Computed values

Q: What does r²SCAN give for rhombohedral RbScS<sub>2</sub>(11-20) surface (R-3m, rhombohedral) (11.4 Å slab)?
A: The E<sub>surf</sub> is 0.5 J/m2.

Q: What does GGA-PBEsol give for the (001) surface plane of monoclinic scandium tantalate (ScTaO<sub>4</sub>) (P2<sub>1</sub>, monoclinic) (5.1 Å slab)?
A: The E<sub>surf</sub> is 1.7 J/m2.

Q: What does r²SCAN give for hexagonal Sc<sub>2</sub>Mn<sub>3</sub>Ge(10-10) surface (P6<sub>3</sub>/mmc, hexagonal) (12.7 Å slab) (remark: doubtful: it includes the strain energy of another functional's geometry)?
A: The E<sub>surf</sub> is 1.7 J/m2.

Q: What does r²SCAN give for tetragonal NaAlSe<sub>2</sub>(100) surface (I4/mcm, tetragonal) (7.5 Å slab)?
A: The E<sub>surf</sub> is 0.2 J/m2.

Q: What does rev-vdW-DF2 give for cubic LiTl(110) surface (Pm-3m, cubic) (7.2 Å slab) (remark: doubtful: it includes the strain energy of another functional's geometry)?
A: The E<sub>surf</sub> is 0.6 J/m2.

Q: What does HISS give for the (001) surface plane of cubic uranium dodecaboride (UB<sub>12</sub>) (Fm-3m, cubic) (3.7 Å slab) (remark: doubtful: it includes the strain energy of another functional's geometry)?
A: The E<sub>surf</sub> is 4.1 J/m2.

Q: What does SevenNet-l3i5 (machine-learned potential) give for trigonal BaCaAg<sub>2</sub>Zn<sub>2</sub>(11-20) surface (P-3m1, trigonal) (4.7 Å slab)?
A: The E<sub>surf</sub> is 0.5 J/m2.

Task: estimate the GGA-PBEsol result for Cu3Au-type MgPt<sub>3</sub>(111) surface (4.5 Å slab).
Answer: E<sub>surf</sub> 1.8 J/m2

Task: estimate the TM result for hexagonal CaAuAs(11-20) surface (P6<sub>3</sub>mc, hexagonal) (6.6 Å slab) (remark: doubtful: it includes the strain energy of another functional's geometry).
Answer: E<sub>surf</sub> 0.9 J/m2

Q: What does r²SCAN give for the (100) surface of LaAu2GaSn (P4/nmm) (4.5 Å film)?
A: The E<sub>surf</sub> is 1.0 J/m2.

Q: What does SevenNet-0 (machine-learned potential) give for orthorhombic MgRuIn<sub>2</sub>(110) surface (Cmcm, orthorhombic) (9.7 Å slab)?
A: The E<sub>surf</sub> is 0.8 J/m2.

Task: estimate the GGA-PBEsol result for trigonal RbNaPb<sub>2</sub>As<sub>2</sub>(11-20) surface (P3m1, trigonal) (10.7 Å slab).
Answer: E<sub>surf</sub> 0.4 J/m2

Q: What does BLYP give for tetragonal Ag<sub>3</sub>Te<sub>2</sub>(001) surface (P-42<sub>1</sub>m, tetragonal) (20.5 Å slab) (remark: doubtful: it includes the strain energy of another functional's geometry)?
A: The E<sub>surf</sub> is 0.1 J/m2.

Task: estimate the PET-OMAD-S (machine-learned potential) result for cubic LiScIrSb(110) surface (F-43m, cubic) (6.8 Å slab).
Answer: E<sub>surf</sub> 1.1 J/m2

Task: estimate the DFT-LDA result for tetragonal AgSnBi(100) surface (I4mm, tetragonal) (8.4 Å slab) (remark: doubtful: it includes the strain energy of another functional's geometry).
Answer: E<sub>surf</sub> 0.6 J/m2

Task: estimate the HSE result for trigonal La<sub>3</sub>BiS<sub>2</sub>(11-20) surface (P-3m1, trigonal) (4.3 Å slab) (remark: doubtful: it includes the strain energy of another functional's geometry).
Answer: E<sub>surf</sub> 0.8 J/m2